## β-Ga$_2$O$_3$:Mo (C2/m) with [Mo] = 1.6×10²¹ cm⁻³ (4.17% of the Ga sites), ordered neutral dopants, site CN = 6 (O neighbors), undoped-host lattice (r2SCAN), w/o SOC
r2SCAN results
remark: not checked against measurements
calculated mean energy of the second-lowest majority-spin impurity band in the gap (above the valence band edge): 2.71 eV
calculated bottom of the second-lowest majority-spin impurity band in the gap (above the valence band edge): 2.63 eV
calculated top of the second-lowest majority-spin impurity band in the gap (above the valence band edge): 2.77 eV
filling of the second-lowest majority-spin impurity band in the gap: 100 %
share on Mo of the second-lowest majority-spin impurity band in the gap: 79 %
projection of the second-lowest majority-spin in-gap impurity band onto the atoms adjacent to Mo: 14 %

## isolated Rh adatom on the bare GaAs(110) surface
transition-state theory on PBEsol with r2SCAN+rVV10's prefactor results
remark: the same calculation in r2SCAN+rVV10 missed its lab check on barriers; it lies within the top layers, so is no ordinary adatom
per-path rate constant for hopping in the lowest-barrier direction at 25 °C: 1.7e-05 s⁻¹
per-path rate constant for hopping in the lowest-barrier direction at 100 °C: 0.047 s⁻¹
per-path rate constant for hopping in the lowest-barrier direction at 250 °C: 380 s⁻¹
per-path rate constant for hopping in the lowest-barrier direction at 400 °C: 57000 s⁻¹